First-principles data

Cu2CoI4 (space group Fmm2, No. 42), ε_biax = +2.25% in the (001) plane, all other strains zero by LDA → magnetic moment per atom 0.00 μB/atom
B2Al3NP4 (space group R3m, No. 160) by PET-MAD-S 1.6 (machine-learned potential) → elastic modulus C44 75.57 GPa, isotropic Poisson ratio (VRH) 0.217, hardness (Vickers, empirical estimate) 12.40 GPa, polycrystalline longitudinal elastic wave velocity v_l 9.108 km s⁻¹, transverse sound velocity v_t of the polycrystalline aggregate 5.474 km s⁻¹, Debye temperature from elastic constants 738.1 K
TiCo2PtAl2 (space group Amm2, No. 38) by r²SCAN → magnetic moment per atom 0.31 μB/atom
Rb (space group I41/amd, No. 141) by LDA (VWN) → mean density of states in a window of roughly ±0.2 eV centred on E_F 0.856 states/eV per atom, mean Fermi velocity ⟨v_F⟩ 6.509 10⁵ m/s
NaNbS2 (space group P-6m2), -3% biaxial strain in the (0001) plane, other dimensions held by PBEsol → calculated bandgap 0.60 eV
Mn6RuPd (space group Pm-3, No. 200) by MACE-MPA-0 (machine-learned potential) (remark: not the ground state) → formation energy from the elements 0.08 eV/atom
Mo2S2SeTe, sheet, ε_biax = +1.6% in plane by r²SCAN → direction-averaged hole mass m_h (harmonic mean) 2.816 m₀, E(ε) − E(0) 6.620 meV per atom, avg. in-plane σ_2D (tension > 0) 2.173 N/m
CuBS2 (space group P21, No. 4), +1.5% strain applied along the [001] axis by LDA (remark: doubtful) → m_e* 1.79 m₀